DFT results

compound; symmetry; functional; hole mass (harmonic mean over directions) [m_e]
ordered LiCd0.5Zn0.5P; R3m; DFT-PBE; 0.194